Crystal  Space group  System  Functional  Remark  Result
BaHo$_2$O$_5$Pd  P4/mbm  (1 0 1) facet, 4.3 Å film  GGA-PBEsol  doubtful  computed band gap 0.30 eV
AuCsTe$_3$U  Cmcm  (1 1 0) facet, 8.4 Å film  r2SCAN meta-GGA  -  CBM depth below vacuum 3.77 eV
Sc2InN  Cmcm  -  GGA-PBEsol  -  compression modulus 107 GPa
CsInP$_2$Zn  C2/m  -  PET-OMat-S (machine-learned potential)  -  volume per atom 29.2 Å³/atom